DFT results

Q: What does GGA-PBE give for Pb2NbSnO6 (space group #123)?
A: The density of states within about 0.2 eV of the Fermi level is 0.368 states/eV per atom.